Calculated properties

crystal; case; method; remark; result
COS/CoSi₂(111), clean surface, Si-Co-Si trilayer termination; coverage 0.91 per nm², intact; vdW-DF2; at best metastable, as a reacted form is lower in r2SCAN+rVV10; shortest bond length between an C atom of the adsorbate and an Co atom of the surface 1.91 Å
CH3CH2CH2 adsorbed on Co(0001); -; rev-vdW-DF2; -; "closest C(ads)–Co(surf) contact 2.14 Å; closest H(ads)–Co(surf) contact 1.83 Å; r_max(C–C), adsorbate-internal bonds 1.53 Å; d(C–H) in the adsorbate 1.16 Å"
Co(acac)3 adsorbed on Al/Co-terminated CoAl(110); acac: acetylacetonate; rev-vdW-DF2; -; "closest C(ads)–Co(surf) contact 2.02 Å; closest O(ads)–Al(surf) contact 1.89 Å; closest O(ads)–Co(surf) contact 1.95 Å; r_max(C–C), adsorbate-internal bonds 1.52 Å; max. Co-O bond length (adsorbate) 1.97 Å; max. C-O bond length (adsorbate) 1.46 Å"